We ran r2SCAN+SOC on a neutral Al-on-Nb antisite in NbAuAl2 (P4/mmm) (32-atom cell, from the pure elements) and found that its formation energy is 2.07 eV.
We ran PET-MAD-S 1.6 (machine-learned potential) on a neutral Zr vacancy in ZrNbTe4 (P-3m1) (24-atom cell, from the pure elements) (remark: doubtful: it includes the strain energy of another functional's geometry) and found that its formation energy is 4.74 eV.
When a neutral Br_i center in LiBrF4 (I-4) (48-atom supercell, referenced to the pure elements) is calculated with DFT-r2SCAN, the formation energy is 2.11 eV.
When a neutral V_Ag center (next to 11 Ag and 1 Ir) in IrAg8 (I4/mmm) (supercell size: 27 atoms, chemical potential limit: Ir-rich) is calculated with PET-MAD-S 1.6 (machine-learned potential), the formation energy is 1.25 eV.
We ran r2SCAN+rVV10 on a neutral V_Zr center in CuZrI6 (C2) (32-atom supercell, referenced to the pure elements) (remark: doubtful: it includes the strain energy of another functional's geometry) and found that its formation energy is 7.15 eV.
When a neutral Zn-on-Cd antisite in CdHgZn2Te4 (Pmm2) (32-atom cell, from the pure elements) is calculated with DFT (LDA) (remark: doubtful: it includes the strain energy of another functional's geometry), the formation energy is 0.14 eV.
We ran DFT (LDA) on a neutral Cu vacancy (site 1 of 2) in Ti5Cu3 (P4/mmm) (32-atom cell, Cu-rich) (remark: doubtful: it includes the strain energy of another functional's geometry) and found that its formation energy is 1.59 eV.
When a neutral V_Bi center (next to 6 Cu) in AuCu5Sn4Bi2 (P3m1) (36-atom supercell, referenced to the pure elements) is calculated with DFT-PBEsol, the formation energy is 1.65 eV.
When a neutral Ir_Rh center in La2Ir3RhSi4 (P-4m2) (40-atom supercell, referenced to the pure elements) is calculated with AM05 (remark: doubtful: it includes the strain energy of another functional's geometry), the formation energy is 0.09 eV.
When a neutral In_i center in Ca2Pt3InAl4 (P-4m2) (30-atom supercell, referenced to the pure elements) is calculated with DFT-PBEsol, the formation energy is 1.46 eV.
When a neutral Ga_In center (site 1 of 2) in In2Ga3AlN6 (R3) (24-atom supercell, referenced to the pure elements) is calculated with DFT-r2SCAN, the formation energy is -1.32 eV.
When a neutral Li interstitial in M-carbon (C) (C2/m) (32-atom cell, from the pure elements) is calculated with DFT-PBEsol (remark: doubtful), the formation energy is 4.95 eV.